{"compound": "gaseous MoCl3(NCMe)2⁻", "system": "quintet, in loosely held pieces, anion of: bis(acetonitrile)trichloromolybdenum", "method": "ωB97M-V//ωB97X-D3(BJ)", "remark": "a ground state's spin is unsure", "ΔE_elec(triplet − quintet) [eV]": 0.09}